Calculated properties

1. orthorhombic RuCoSr4O8 in Cmmm, orthorhombic: r2SCAN+U shifted to the HSE06 gap RI at 589 nm (along a) 2.28, n (E ∥ b, λ = 589 nm) 2.36, index of refraction along c at a wavelength of 589 nm 2.28
2. orthorhombic InLa2Se in Cmcm, orthorhombic: r2SCAN+rVV10 spectral reflectance R(λ) at 450 nm 33 %, spectral reflectance R(λ) at 550 nm 40 %, spectral reflectance R(λ) at 633 nm 44 %, spectral reflectance R(λ) at 650 nm 44 %
3. monoclinic SnGa6Zn2 in C2/m, monoclinic: r2SCAN meta-GGA lightness (L*) 93, a* value 1, CIELAB b* -1, chroma C* 1
4. monoclinic Zr5O2N5 in C2/m, monoclinic: r2SCAN meta-GGA minimum Zr–O interatomic distance 2.13 Å, minimum Zr–N interatomic distance 2.18 Å
5. triclinic C19H10O3 in P-1, triclinic: HSE06 hybrid DFT computed band gap Eg 2.55 eV
6. orthorhombic CdBaS2 in Pnma, orthorhombic: r2SCAN+rVV10 5p orbital population per Ba atom (occupied states) 6.0, occupied Ba 5p band centre relative to the VBM -11.94 eV, 4d orbital population per Cd atom (occupied states) 10, occupied Cd 4d band centre relative to the VBM -7.76 eV, 3p orbital population per S atom (occupied states) 5.3, occupied S 3p band centre relative to the VBM -1.63 eV
7. orthorhombic Ni4La3 in Cmcm, orthorhombic: r2SCAN meta-GGA ωp 2.39 eV, √⟨v_F²⟩ 2.53 ×10⁵ m/s, ρ·λ 23.6 ×10⁻¹⁶ Ω m², lowest plasma frequency ωp 1.94 eV, highest plasma frequency ωp in any direction 2.65 eV, resistivity–mean free path product along the best axis 20.3 ×10⁻¹⁶ Ω m²
8. Ba3CuFe2O9 in P-3m1: r2SCAN+U volume 12.4 Å³ per atom